DFT results

| Crystal | Space group | Case | Theory | Remark | H binding energy (one added atom) [eV] |
|---|---|---|---|---|---|
| ScWB4 | Pbam | interstitial H | r2SCAN | may include the filling of a band | -1.17 |